DFT results

r2SCAN molecular dynamics gives the recoil ejection of SiI from the surface of Si(111), with one H on each top Si atom, then modified (H replaced by I: 2.6 per nm²) (kick along the outward normal to the group SiI as a whole, which has 3 Si-Si bonds to the surface and whose Si lies 2.48 Å below the highest atom, 1.15 nm² cell at 0 K, one trajectory after a recoil of 29.13 eV) a ΔE_pot(t = 8.78 fs) of 0.86 eV, a ΔE_pot(t = 17.82 fs) of 2.70 eV, a ΔE_pot(t = 27 fs) of 4.39 eV, a ΔE_pot(t = 36.32 fs) of 5.54 eV, a ΔE_pot(t = 45.8 fs) of 6.46 eV and a ΔE_pot(t = 55.47 fs) of 7.40 eV.
r2SCAN with a full core hole predicts that an O atom (neighbours Ga at 2.03 Å (which has 6 O), Ga at 2.03 Å (5 O), In at 2.21 Å (6 O), In at 2.21 Å (6 O)) in amorphous In-Ga-O with In:Ga = 2:1 (melt-quench model no. 2, without defects, 1 eV smearing, energy calibration from the experimental ZnO peak position) (remark: such values missed their lab check; a learned potential made the glass) has a X-ray absorption onset E_onset at the O K edge (0.25 Mb criterion) of 531.94 eV, a spectral centroid E_c of the oxygen K-edge absorption in the range 528 to 548 eV of 538.71 eV, an E_peak (O K-edge XAS, peak 1 of 3) of 534.7 eV, an E_peak (O K-edge XAS, 2nd of 3 peaks) of 538.8 eV and a photon energy at the 3rd of 3 O K-edge absorption maxima of 540.8 eV.
r2SCAN+rVV10 gives the band of the rock of CH2 bonded to two C (mixed with the bend of CH bonded to two C and Ru; the lower in wavenumber of 2 such; one mode per cell) at the reacting site after the step Ru(chd)(CO)3 → Ru(chd)(CO)2* + CO (chd = 1,3-cyclohexadiene) on β-Si3N4(0001) with 6.0 NH2 and 6.0 NH per nm² (1.5 nm² cell) (remark: not checked against measurements; the product may have lower forms) an I_IR per cell (E ⊥ surface) of 14 km/mol.
r2SCAN on HSE06 geometries gives a magnesium–sulfur defect pair (Mg_Si–S_O) in alpha-quartz SiO2 in P3221 (charge -1, spin 1/2, about C1 symmetry, nucleus: Si with 3 O at 1.61 Å and 1 S at 2.08 Å, 2.08 Å from the atom with the most spin) (remark: the isotropic part lacks core polarization) a ²⁹Si isotropic hyperfine coupling constant of 27.8 MHz and an axial component b of the ²⁹Si hyperfine tensor (A∥ = a + 2b) of -1.44 MHz.
DD-PBE0 on HSE06 geometries predicts that a lanthanum–niobium defect pair (La_Hf–Nb_Hf) in baddeleyite-type HfO2 (charge +2, spin 1, about C1 symmetry, nucleus: O with 3 Hf at 2.13 to 2.16 Å, 1 O at 2.36 Å and 1 La at 2.37 Å, 2.36 Å from the atom with the most spin) (remark: the sign means little, as η is near 1) has a ¹⁷O quadrupole coupling constant of -0.59 MHz.
HSE06 hybrid DFT gives interstitial O near the interface of SiO2 on the polar faces of 4H-SiC (0.6 Å into the amorphous SiO2 from interface 2, the C face, (000-1), of 4H-SiC against SiO2, bonded to 1 C + 2 Si at charge +2, bonded to 2 Si at charge -2) (remark: one site in one model; one charge is only metastable; this method missed its lab check; includes rebonding) a vertical transition level for charge +1 to 0 above the VBM of 4H-SiC of 1.35 eV, an ionic relaxation energy in charge state 0 after a vertical transition from charge state +1 of 2.28 eV and a ΔQ between the relaxed geometries of charge states +1 and 0 of 12.6 amu^½ Å.
rev-vdW-DF2//r2SCAN+rVV10 gives SiMe3(NMe2) adsorbed on Ge(100)-(2×1), with one SH and one H on each dimer, and every SH on the same side of the row (molecular adsorption, coverage 0.78 nm⁻²) (remark: not checked against measurements; at best metastable, as a reacted form is lower in r2SCAN+rVV10) an adsorption energy E_ads (negative = exothermic) of -0.53 eV.
r2SCAN meta-GGA predicts that P replacing Si at an edge-type threading dislocation with an a-type Burgers vector in SiC in P63mc (4H polytype, b = 1/3⟨11-20⟩, line direction [0001], slip plane (1-100), lowest-energy core found, defect spacing 10.1 Å along the line) has a d_NN(P) at the dislocation core, q = 0 of 1.74 angstrom, a Löwdin atomic charge of P at the dislocation core (defect charge state 0) of 0.96 e, a Hirshfeld μ(P), core site, charge state 0 of 0.03 μB, a distance of the lowest-energy site from the dislocation core centre, charge state 0 of 1.9 angstrom and an excess Voronoi volume, in the undecorated dislocation core, of the lowest-energy site for defect charge 0 of 14.7 %.
DD-RSH-CAM gives palladium incorporated on the titanium sublattice in tetragonal PbTiO3 in P4mm a shortest Pd–O separation, defect charge 0 of 1.90 angstrom, an off-center distance of the Pd dopant, charge state 0 of 0.34 angstrom, a shortest Pd–O separation, defect charge -1 of 2.01 angstrom, an off-center distance of the Pd dopant, charge state -1 of 0.18 angstrom, a shortest Pd–O separation, defect charge -2 of 2.02 angstrom and an off-center distance of the Pd dopant, charge state -2 of 0.25 angstrom.
LAK on r2SCAN geometries predicts that an O atom (of a hydroxyl; neighbours Ga at 1.95 Å (which has 4 O), In at 2.23 Å (6 O); H at 0.982 Å; 0.98 Å from the defect) at an O vacancy holding two H (charge +2; as one H on metal and a hydroxyl; the missing O was bonded to 1 In and 2 Ga; nearest metals Ga at 1.8 Å, Ga at 1.9 Å, In at 2.3 Å, Ga at 3.1 Å and Ga at 3.3 Å) in amorphous In-Ga-O with In:Ga = 1:5 (remark: such values missed their lab check; a learned potential made the glass; the sign means little, as η is near 1) has a ¹⁷O C_Q of 5.52 MHz and a quadrupolar asymmetry parameter η_Q of 0.97.
RPBE on rescaled r2SCAN geometries predicts that a self-supporting film (orientation (111), thickness 2.96 nm) of Ta in Im-3m (31-layer slab) (remark: not checked against measurements) has a formation energy per atom relative to the parent bulk crystal at 0 K of 0.201 eV atom⁻¹ and an effective surface energy γ_eff at 0 K (excess energy per nominal area) of 2.59 J/m2.
HSE06 on r2SCAN geometries predicts that an O atom (bonded to 1 In, 1 Ga and 2 Zn; 3.05 Å from the defect) at an O vacancy (charge +2; the missing O was bonded to 2 In, 1 Ga and 1 Zn; nearest metals In at 2.3 Å, Zn at 2.5 Å, Ga at 2.8 Å, In at 2.8 Å and Ga at 3.0 Å) in a-In–Ga–Zn–O with cation ratio In:Ga:Zn = 1:1:2 (remark: such values missed their lab check; a learned potential made the glass; the sign means little, as η is near 1) has a ¹⁷O C_Q of -4.43 MHz.
r2SCAN on r2SCAN+rVV10 geometries gives a slab model of the monoclinic Hf0.5Zr0.5O2 (001) surface (P21/c, free-standing, 6 cation layers) (2×1 cell with Hf and Zr in alternating planes, unpassivated surfaces, 1 Sr replacing Hf and 1 O vacancy per 53-Å² cell, dopants centrally placed) (remark: not checked against measurements; its sign can depend on which middle layer the dopants took) a change in vacuum level difference upon doping (initially higher-E_vac face minus initially lower-E_vac face) of -0.57 eV.
HISS predicts that O-site N near the a-Al2O3/a-InGaZnO4 interface (within a-Al2O3, 5.2 Å beyond interface 2, first shell of 3 Al) (remark: one site in one model; includes a wider rearrangement of the stack; not converged with the cell's size; the same calculation in HSE06 missed its lab check) has a defect effective U parameter centered on charge state +1 of -0.20 eV and a defect effective U parameter centered on charge state 0 of 0.71 eV.
PBEsol on r2SCAN+rVV10 geometries gives a shorted capacitor of polar (Pca21) ZrO2 (111) between Ru(0001) electrodes (6 cation planes thick, hcp Ru strained to fit the film, abrupt single-domain model, polarization counted from cubic fluorite, polarized from bottom to top, with one O vacancy just above cation plane 4 from the bottom (by its place in the cubic fluorite), on a site that is threefold in the bulk, one per 46 Å², neutral cell) (remark: not checked against measurements; an energy is sensitive to spin) an energy of vacancy formation (uncorrected, O2 reservoir at 0 K) of 5.88 eV.
HSE06 hybrid DFT gives silver incorporated on the titanium sublattice in rhombohedral BaTiO3 a shortest Ag–O separation, defect charge -3 of 2.27 angstrom and an off-center distance of the Ag dopant, charge state -3 of 0.08 angstrom.
r2SCAN meta-GGA predicts that a Si dangling bond (backed by two Si and one Ge, a centre of the Pb family) with added F near the interface of SiO2/Si0.5Ge0.5(001) strained to Si (depth in Si0.5Ge0.5 = 0.9 Å, relative to interface 1) (remark: one site in one model; one charge is only metastable; a lower structure may be missing; the passivant doesn't stay bonded at the defect; the defect moves or rebonds away from this site; its rebonding leaves an atom further out short of a bond; its depth differs with its charge; the same calculation in HSE06 missed its lab check) has a 0/-2 trap level above the Si0.5Ge0.5 valence band edge of 1.25 eV and a -1/-2 trap level above the Si0.5Ge0.5 valence band edge of 0.59 eV.
harmonic transition-state theory on r2SCAN+rVV10//rev-vdW-DF2 gives the reaction Mo(CH3NCH2)(N(CH3)2)* → Mo(N(CH3)2)* + CH3NCH2* on Si-terminated Mo5Si3(110) (remark: the same calculation in rev-vdW-DF2 missed its lab check on barriers) a log₁₀ of the forward rate constant k_f (s⁻¹) at 200 °C of 2.2, a log₁₀ of the forward rate constant k_f (s⁻¹) at 300 °C of 4.1, a log₁₀ of the forward rate constant k_f (s⁻¹) at 400 °C of 5.5 and a log₁₀(k_−1/s⁻¹), reverse step, per site with θ = 1 for each reacting adsorbate, T = 300 °C of 1.5.
r2SCAN ΔSCF on r2SCAN+rVV10 geometries gives a surface Ti atom (bonded to 8 Si, and to Cl and Mo of the adsorbate; 0.1 Å above the adsorbate-free surface's top heavy atom) beside reacted MoOCl4 (split into Cl2Mo (on Si and Ti), O (on Si and Ti) and 2 × Cl (on Ti)) on clean C54-TiSi2(001) (0.64 nm⁻² coverage) (remark: its lab check passed, but had no case like this; the thin slab distorts; the surface is metastable, as it has a lower form; its calibration, in a metal, may not carry over; other products may be lower) a Ti 2p3/2 binding energy (referenced to the Fermi level, calibrated to one measured line) of 454.05 eV.
ωB97M-V/SMD//B3LYP-D4 gives the aqueous oxidation of the Si-Si bond of SiF3-SiH2PH2 (a cluster model of phosphorus-doped silicon) by peracetic acid (multistep oxidation in 1 M etchant with 3 extra explicit solvent waters) (remark: this method missed its lab check) a ΔG‡ component at 25 °C from the electronic energy in vacuum of 33.9 kJ mol⁻¹, a continuum solvation term of the activation Gibbs energy ΔG‡ at 25 °C of -39.8 kJ mol⁻¹, a contribution of the zero-point energy change to the free energy of activation at 25 °C of 1.8 kJ mol⁻¹, a thermal enthalpy term ΔH‡_therm of the Gibbs energy of activation at 25 °C of -1.4 kJ mol⁻¹ and a −TΔS‡ at 25 °C of 58.3 kJ mol⁻¹.
DD-r2SCAN predicts that interstitial C in C in Fd-3m (net spin 0 μB at charge 0 and 1 μB at charge -1) (remark: the spin is unsure; may be a broken-symmetry spin state) has a mass-weighted atomic displacement between the relaxed 0 and -1 charge states of 0.24 amu^½ Å and a maximum ionic displacement between the 0 and -1 charge states of 0.02 angstrom.
DD-RSH-CAM + a hydrogenic model with r2SCAN's band mass gives copper incorporated on the antimony sublattice in BiSbTe3 in P2/m (ordered phase of the alloy) (remark: an unsure finite-size correction; spin-orbit coupling matters here, and is left out; less sure for a partly filled d or f shell; this method missed its lab check) a (-/0) charge transition level above the VBM of 0.00 eV, a (-/0) charge transition level below the CBM of 0.47 eV, a (2-/-) charge transition level above the VBM of 0.00 eV and a (2-/-) charge transition level below the CBM of 0.47 eV.
DD-PBE0 on HSE06 geometries gives a lanthanum–silicon defect pair (La_Hf–Si_Hf) in HfSiO4 in I41/amd (charge -2, spin 1/2, about C1 symmetry, nucleus: O with 2 Si at 1.64 to 1.71 Å and 1 La at 2.46 Å, 1.71 Å from the atom with the most spin) a ¹⁷O Fermi contact term of -59.4 MHz, an anisotropic part b of the ¹⁷O hyperfine interaction (A∥ = a_iso + 2b) of -5.94 MHz, a ¹⁷O quadrupole coupling constant of -6.07 MHz and a site spin magnetisation (Voronoi-cell integration) of 0.038 electrons.
HSE06//r2SCAN+rVV10 predicts that the removal of one surface atom as AlBr3(g) on initially bare α-Al2O3(1-102) with 6.6 × 10¹⁴ O atoms/cm² each replaced by 2 Br (surface unit cell of 1.22 nm²) (remark: not checked against measurements; a rebuilt layer, which a real surface needn't reach; an upper bound) has a removal energy of the most easily removed site found, with surface species providing any ligands of 0.31 eV.
LC-ωPBE-D3(BJ)/SMD//B3LYP-D4 predicts that the Si-N cleavage reaction in silicon nitride wet etching by aqueous H2PO4⁻ (model cluster Si(NH2)F2-NHSiH3) (3 additional explicit water molecules, 1 M etchant, associative mechanism) (remark: this method missed its lab check; probably overstates the barrier, as another protonated group would leave first; ωB97M-V's Si-N barriers are far below those from measured etch rates) has a Δ‡G at 25 °C (greatest increase from the reactants or any preceding local minimum) of 37.6 kJ mol⁻¹ and a base-10 logarithm of the per-bond Eyring rate in s⁻¹ at 25 °C and an etchant concentration of 1 mol L⁻¹ of 6.2.
r2SCAN+rVV10 with HSE06 band edges predicts that interstitial Ta in rhombohedral Bi2Se3 in R-3m (with the pure elements as reservoirs) (remark: a lower state may be missing; an unsure finite-size correction; not checked against measurements) has a formation energy ΔE_f with the Fermi level at the center of the bandgap of -0.03 eV and a favored charge state for the Fermi level at the gap center of 5 e.
HSE06 on r2SCAN+rVV10 geometries gives the polar Pca2₁ phase of Hf0.5Zr0.5O2 with 6.25 cat.% La and 6.25 cat.% Ta (polar-phase (001) in-plane lattice, ε_∥ = 0%, this phase in its lowest-energy epitaxial orientation, single quasirandom Hf14Zr14La2Ta2O64 supercell) (remark: not checked against measurements) a film energy relative to the polar orthorhombic phase (Pca2_1) film of 0.0 meV per formula unit.
r2SCAN+rVV10 predicts that polar orthorhombic (Pca21) Hf0.5Zr0.5O2 with Ce on 12.5% of the cation sites ((001) film at 0% biaxial strain, one quasi-random Hf14Zr14Ce4O64 cell, lowest unconstrained path found for polarization reversal in 32 formula units) has a transition-state cell volume normalised by the number of cation sites of 34.47 Å^3 and a theoretical electronic band gap (at the transition state) of 2.52 eV.
r2SCAN+rVV10 gives ZnS in the flat-layer P6_3/mmc-type hexagonal structure (planarity imposed), 4.17% of cation sites occupied by Ca (fully relaxed Zn46Ca2S48 supercell, one special quasi-random structure) (remark: not checked against measurements) an energy referenced to the wurtzite polymorph of 317.8 meV per formula unit.
DFT (PBEsol) gives a kink in the step along [-111] on the (211) surface of Mo in Im-3m (unreconstructed, from the vicinal (15 7 10) surface with kinks 8.1 Å apart and terraces 11.6 Å wide, for the Mo atom with 7 neighbours within 3.25 Å) an outward relaxation perpendicular to the vicinal surface relative to the bulk-terminated position of -0.25 angstrom, a mean signed deviation of bond lengths from their bulk values of -4.3 % and a mean energy of the filled d states (E_F set to zero) of -2.12 eV.
HSE06 hybrid DFT predicts that regular As-As bond + 2 F, near the Al2O3/In0.5Ga0.5As(001) interface, As-terminated (depth 1.2 Å in the In0.5Ga0.5As, upper As-terminated (001) face against Al2O3, interface 1) (remark: one site in one model; the passivant doesn't stay bonded at the defect) has a net spin magnetic moment in charge state +1 of 1 μB and a highest Hirshfeld atomic spin density, on As, q = +1 of 0.22 μB.
RPBE on r2SCAN geometries gives vacancy-mediated palladium diffusion in RuTi in Pm-3m (Ru-site substitutional–vacancy pair, vacancy also on the Ru site) (remark: not checked against measurements) a vacancy–solute binding energy, positive for attraction of 0.14 eV.